Computed values

| crystal | symmetry | system | method | defect formation energy [eV] |
|---|---|---|---|---|
| Zn2Si3O8 | C2/m, No. 12 | neutral V_O defect (next to 3 Si and 1 Zn), 39-atom cell, from the pure elements | HSE06 hybrid DFT | 6.2 |